α-quartz SiO2, nearest-neighbor V(O)–H(i) pair, charge -1 by r2SCAN meta-GGA -> Bader charge of one Si atom 1.1 Å from the defect center 2.79 e, Bader charge of one Si atom 2.1 Å from the defect center 2.01 e, Bader charge of one O atom 2.2 Å from the defect center -1.61 e, Bader charge of one O atom 2.3 Å from the defect center -1.61 e, average partial charge from Bader analysis of 2 oxygen atoms 2.7 Å away from the defect center -1.62 e, Bader charge of one O atom 3.0 Å from the defect center -1.62 e
glassy InGaZnO4, O atom (bonded to 1 Ga and 2 Zn; 3.16 Å from the defect) at interstitial H (charge -1; as H on metal; nearest metals Zn at 1.6 Å, Zn at 1.7 Å, Zn at 3.0 Å, Ga at 3.1 Å and Zn at 3.2 Å) by LAK on r2SCAN geometries (remark: such values missed their lab check; a learned potential made the glass; usually not the lowest form at this charge) -> electric quadrupole coupling constant C_Q of the O-17 nucleus 3.67 MHz